Ta3Sn2PbSe6 in P-62m by LDA (remark: doubtful: it includes the strain energy of another functional's geometry) -> TaSnSe2–TaPbSe2 mixing energy (P-6m2 endmembers as reference) 2.234 meV/atom